CaAu₅ intermetallic in F4̄3m, -2% biaxial strain in the (111) plane; vdW-DF; density of states within about 0.2 eV of the Fermi energy: 0.319 states/eV per atom
iron cobalt boride Fe₃CoB₄ in Imm2; SCAN; density of states within about 0.2 eV of the Fermi energy: 0.379 states/eV per atom; DOS spin polarization near EF: -41.92 %; highest spin moment of any atom: 1.981 μB
barium tantalum iridium oxide Ba₂TaIrO₆ in P4/mmm, +4.5% biaxial strain in the (001) plane; TPSS; density of states within about 0.2 eV of the Fermi energy: 0.264 states/eV per atom
NbOS in Cmmm, at 6 GPa; DFT (LDA); density of states within about 0.2 eV of the Fermi energy: 0.503 states/eV per atom
GeSi₄Sn₃ in Cm, +2% uniaxial strain along [100], other dimensions held; DFT-r2SCAN; density of states within about 0.2 eV of the Fermi energy: 0.017 states/eV per atom; strain energy: 4.001 meV/atom; stress along the uniaxial loading direction (positive for tension): 2.553 GPa
nickel indium tin oxide NiIn₂SnO₆ in P6̄m2; DFT-PBEsol; density of states within about 0.2 eV of the Fermi energy: 0.133 states/eV per atom
Sr2TiMnO6 in P4/mmm, -0.8% biaxial strain in the (001) plane; DFT-PBEsol (remark: not the ground state; doubtful); density of states within about 0.2 eV of the Fermi energy: 0.073 states/eV per atom; DOS spin polarization near EF: 98.88 %
tin silicide SnSi₇ in P3m1, +3.6% uniaxial strain along [0001]; DFT-r2SCAN; density of states within about 0.2 eV of the Fermi energy: 0.090 states/eV per atom; strain energy: 16.35 meV/atom; stress along the uniaxial loading direction (positive for tension): 6.499 GPa
hexagonal hafnium diboride; optB88-vdW; density of states within about 0.2 eV of the Fermi energy: 0.097 states/eV per atom
TiS2 in P-3m1, +1.5% biaxial strain in the (0001) plane; PBE+D3(BJ) (remark: doubtful); density of states within about 0.2 eV of the Fermi energy: 0.156 states/eV per atom
Fe₂Au₃ intermetallic in I4/mmm; WC; density of states within about 0.2 eV of the Fermi energy: 0.750 states/eV per atom; highest spin moment of any atom: 2.926 μB
WPtSe4, sheet; DFT-PBE; density of states within about 0.2 eV of the Fermi energy: 0.503 states/eV per atom
columbium carbide in Fm3̄m, on the lattice of VC; SCAN; density of states within about 0.2 eV of the Fermi energy: 0.276 states/eV per atom; average electron speed at the Fermi level: 10.04 10⁵ m/s
NiCo5Pd2 in P3m1, +3% biaxial strain in the (0001) plane, other dimensions held; DFT (LDA); density of states within about 0.2 eV of the Fermi energy: 1.075 states/eV per atom; DOS spin polarization near EF: -56.95 %; highest spin moment of any atom: 1.724 μB; strain energy: 34.32 meV/atom; ⟨σ∥⟩ (tension positive): 14.95 GPa
TaS2, sheet, +2% biaxial strain in its plane; MS2; density of states within about 0.2 eV of the Fermi energy: 0.787 states/eV per atom; strain energy: 12.69 meV/atom; average in-plane stress σ2D (+ tensile, − compressive): 3.114 N/m
PdS₂Se₄Ta₂ in C2/m, +2% biaxial strain in the (010) plane, other dimensions held; PBE+D3(BJ); density of states within about 0.2 eV of the Fermi energy: 0.187 states/eV per atom; strain energy: 5.500 meV/atom; ⟨σ∥⟩ (tension positive): 2.207 GPa
WCrP2Cl2 in P-6m2; DFT-r2SCAN; density of states within about 0.2 eV of the Fermi energy: 0.795 states/eV per atom
CuCoNi₂Al₄ intermetallic in Pmmm, -2% uniaxial strain along [010]; DFT-PBE; density of states within about 0.2 eV of the Fermi energy: 0.476 states/eV per atom
AuCuSn₂ intermetallic in P3̄m1, +3% biaxial strain in the (10-10) plane; revPBE+D3(BJ); density of states within about 0.2 eV of the Fermi energy: 0.336 states/eV per atom; average electron speed at the Fermi level: 10.91 10⁵ m/s; strain energy: 12.41 meV/atom; ⟨σ∥⟩ (tension positive): 3.239 GPa
Fe3PdN in Pm-3m; BLYP; density of states within about 0.2 eV of the Fermi energy: 0.837 states/eV per atom; DOS spin polarization near EF: -73.66 %; highest spin moment of any atom: 2.515 μB
VSi in Cmmm; DFT-PBE; density of states within about 0.2 eV of the Fermi energy: 0.723 states/eV per atom
HfTi3N4 in C2/m, +1.5% biaxial strain in the (001) plane; revTPSS; density of states within about 0.2 eV of the Fermi energy: 0.437 states/eV per atom
iron palladium in R3̄m; DFT-PBEsol; density of states within about 0.2 eV of the Fermi energy: 0.921 states/eV per atom; average electron speed at the Fermi level: 3.659 10⁵ m/s; DOS spin polarization near EF: -68.94 %; highest spin moment of any atom: 2.953 μB [observed: FePd (CuAu type, P4/mmm): ordered moment = 2.9 μB (for Fe, ordered state)]
Ge₂Pt₅Si₃ in C2/m; DFT-PBEsol; density of states within about 0.2 eV of the Fermi energy: 0.357 states/eV per atom
titanium vanadium carbide TiVC₂ in R3̄m, +1% biaxial strain in the (11-20) plane; vdW-DF; density of states within about 0.2 eV of the Fermi energy: 0.439 states/eV per atom; average electron speed at the Fermi level: 3.912 10⁵ m/s
C₂GeSn₃ in P3m1; DFT (LDA) (remark: doubtful: the k-mesh, or the interpolation on it, may be too coarse); density of states within about 0.2 eV of the Fermi energy: 0.242 states/eV per atom
PtNiSi4 in R-3m, at 2.5 GPa; DFT-PBE; density of states within about 0.2 eV of the Fermi energy: 0.328 states/eV per atom
CN₂NbW₂ in P6̄m2, -0.8% biaxial strain in the (0001) plane; PBE+SOC; density of states within about 0.2 eV of the Fermi energy: 0.278 states/eV per atom
lanthanum silicide La₃Si₂ in P4/mbm, at 2 GPa; RPBE; density of states within about 0.2 eV of the Fermi energy: 1.127 states/eV per atom
MnFe₂Pd₃ intermetallic in P2/m, on the lattice of MnFe2Ni3; DFT-r2SCAN; density of states within about 0.2 eV of the Fermi energy: 0.407 states/eV per atom; DOS spin polarization near EF: -45.22 %; highest spin moment of any atom: 3.687 μB
TaWMo intermetallic in P3m1; WC+SOC; density of states within about 0.2 eV of the Fermi energy: 0.470 states/eV per atom; average electron speed at the Fermi level: 6.998 10⁵ m/s
lead palladium germanide Pb₂Pd₃Ge in R3̄m; AM05; density of states within about 0.2 eV of the Fermi energy: 0.505 states/eV per atom